First-principles data

According to PBE, ordered W0.5Mo0.5SeTe in Pm (+2% [100] uniaxial strain) has a density of states within about 0.4 eV of the Fermi level of 0.329 states/eV per atom.

According to WC, Ni2Pt in P2_1/m (FM spin arrangement) has a density of states within about 0.2 eV of the Fermi level of 1.593 states/eV per atom, a spin polarisation near the Fermi level of -70.29 % and a largest spin moment on one atom of 0.784 μB.